Computed values

BaCaTaNbO6 (F-43m)
functional: MACE-MPA-0 (machine-learned potential)
remark: without LO-TO splitting
top zone-centre optical mode: 705 cm^-1

Mg2Sc2O5 (No. 194), [1-100] axis strained uniaxially by -1.5%
functional: HSE06
calculated Eg: 4.54 eV

Ag2SiTe3 (Imm2)
functional: LDA
remark: doubtful: it includes the strain energy of another functional's geometry
formation enthalpy: 0.03 eV/atom

MgCoSn2 (No. 63)
functional: LDA
calculated Eg: 0.00 eV